First-principles data

Calculations on amorphous 43.2Ta2O5-26.3Al2O3-30.5ZrO2 (mol%) with r²SCAN+rVV10 (remark: a learned potential made the glass; this method failed its lab check; its conductivities tend to be low) yield a Allen-Feldman thermal conductivity (100 K) of 0.361 W/(m K), a Allen-Feldman thermal conductivity (150 K) of 0.506 W/(m K), a Allen-Feldman thermal conductivity (200 K) of 0.615 W/(m K), a Allen-Feldman thermal conductivity (250 K) of 0.696 W/(m K), a Allen-Feldman thermal conductivity (400 K) of 0.838 W/(m K) and a Allen-Feldman thermal conductivity (500 K) of 0.885 W/(m K).